DFT results

rev-vdW-DF2 predicts that Hf4Se3STe4 in Cm has an enthalpy of mixing ΔH_mix from the P2/m end members HfSTe and HfSeTe of 1.091 meV per atom.